Computed values

At the r²SCAN level, W at the coincidence interface of Ru(0001) with Ti-terminated TiN(111) (most stable site, one solute atom per 1.01 nm², matched at 16:13 surface cells, rotated by 13.9°, TiN strained by 0.3% and 0.3%) (remark: an idealized interface, with no sites tried inside the TiN) shows a shortest W-Ru distance from the solute of 2.64 Å, a Bader charge of the W solute of 0.92 e, a Hirshfeld magnetic moment of the W solute of 0.00 μB and a Voronoi volume of the W solute of 13.7 Å³.